Formula & Space group & Case & Functional & Remark & Result \\
\hline
4H-SiC & P63mc & Al on Si's site next to Cl on C's site, in its lowest form at each charge & HSE06 & not checked against measurements & ε(1+/0) − Ev 2.43 eV; d(ET − EV)/dp, +1/0 level 5 meV/GPa; ∂(E_CBM − ε(+1/0))/∂P -3 meV/GPa \\
MgAl2O4 spinel & Fd-3m & interstitial Pd & HSE06 & a lower state may be missing; less sure for a partly filled d or f shell; the host's gap may be too narrow; this method missed its lab check & ε(3+/2+) − Ev 1.75 eV; Ec − ε(3+/2+) 5.43 eV; ε(2+/1+) − Ev 2.81 eV; Ec − ε(2+/1+) 4.37 eV; ε(1+/0) − Ev 4.06 eV; Ec − ε(1+/0) 3.13 eV \\
α-Al2O3 & R-3c & defect pair of Cu in an interstitial position and Ca incorporated on the Al sublattice, minimum-energy configuration at every charge state & DD-r2SCAN & not checked against measurements & ε(1+/0) − Ev 4.45 eV; d(ET − EV)/dp, +1/0 level -9 meV/GPa; ∂(E_CBM − ε(+1/0))/∂P 59 meV/GPa \\
ZnTe & F-43m & interstitial Au & HSE06 & a lower state may be missing; spin-orbit coupling matters here, and is left out; less sure for a partly filled d or f shell; a charge may not be stable; this method missed its lab check & ε(1+/0) − Ev 1.80 eV; Ec − ε(1+/0) 0.52 eV; ε(0/1−) − Ev 1.89 eV; Ec − ε(0/1−) 0.43 eV \\
c-Si & - & Sb–vacancy pair, minimum-energy configuration at every charge state & r²SCAN & the spin is unsure & ε(0/1−) − Ev 0.51 eV; d(ET − EV)/dp, 0/-1 level -27 meV/GPa; ∂(E_CBM − ε(0/-1))/∂P 10 meV/GPa \\
Ir atom inserted into amorphous SrTiO3 & - & energetically preferred site of each cell, arithmetic mean over cells & PBEsol on r2SCAN geometries & not checked against measurements; a learned potential made the glass & ε(3+/1+) − Ev 1.29 eV; ε(1+/1−) − Ev 2.31 eV \\
Al3GaP4 & P-43m & Ru incorporated on the Ga sublattice, alloy with ordered site occupancies & r2SCAN with HSE06 band edges & less sure for a partly filled d or f shell & ε(1+/0) − Ev 1.13 eV; Ec − ε(1+/0) 1.18 eV; ε(0/1−) − Ev 1.81 eV; Ec − ε(0/1−) 0.50 eV \\
hafnon (HfSiO4) & - & Co incorporated on the Hf sublattice, minimum-energy configuration at every charge state & HSE06 & not checked against measurements & ε(1−/2−) − Ev 2.51 eV; d(ET − EV)/dp, -1/-2 level 41 meV/GPa; ∂(E_CBM − ε(-1/-2))/∂P -16 meV/GPa \\
ZnMgSe2 & P-4m2 & Ta incorporated on the Zn sublattice, alloy with ordered site occupancies & HSE06 & spin-orbit coupling matters here, and is left out; less sure for a partly filled d or f shell; the host's gap may be too narrow & ε(3+/2+) − Ev 0.55 eV; Ec − ε(3+/2+) 2.39 eV; ε(2+/1+) − Ev 1.21 eV; Ec − ε(2+/1+) 1.73 eV; ε(1+/0) − Ev 2.74 eV; Ec − ε(1+/0) 0.20 eV \\
Cd on W's site in free-standing monolayer 2H-WS2 & - & - & HSE06 & such values missed their lab check & ε(1−/2−) − Ev 2.44 eV; Ec − ε(1−/2−) -0.08 eV; charge-state transition energy E(-1/-2) on the absolute vacuum scale -3.68 eV \\
wurtzite AlN & P63mc & interstitial N, net spin 0 μB at charge +3 and 1 μB at charge +2 & HSE06 & - & ε(3+/2+) − Ev 0.16 eV; Ec − ε(3+/2+) 5.44 eV \\
hexagonal GeO2 & - & H in an interstitial position, net magnetization 1 μB (q = 0), 0 μB (q = -1) & HSE06 & one charge is never the lowest (negative U) & ε(0/1−) − Ev 4.44 eV; Ec − ε(0/1−) 1.15 eV \\
an extra Ge atom in silicon-rich hydrogenated amorphous silicon nitride (SiN:H) with 13% H & - & mean over cells' lowest sites & DD-PBE0 on r2SCAN geometries & not checked against measurements; the glass is a bond-switching model; a charge between them is left out, as it didn't stay on the guest & ε(4+/2+) − Ev 0.10 eV \\
C & Fd-3m & interstitial B, net spin 0 μB at charge -1 and 1 μB at charge -2, in a metastable form at charge -1 & DD-r2SCAN & the same atoms are lower as another defect & ε(1−/2−) − Ev 5.00 eV; Ec − ε(1−/2−) 0.59 eV \\
HfZrO4 & P21 & Rh on Zr's site, an ordered alloy & r2SCAN with HSE06 band edges & not converged with the cell's size; less sure for a partly filled d or f shell; a charge may not be stable; the carriers may be the host's own; the host's gap may be too narrow & ε(3+/2+) − Ev 0.10 eV; Ec − ε(3+/2+) 5.61 eV \\
beta-Si3N4 & - & defect pair of Hf incorporated on the Si sublattice and Ge incorporated on the Si sublattice, net spin moment: 1 μB for charge -1, 0 μB for charge -2, metastable defect configuration for charge -1 & DD-r2SCAN & it has rearranged away from the named sites; one charge is never the lowest (negative U) & ε(1−/2−) − Ev 3.62 eV; Ec − ε(1−/2−) 3.33 eV \\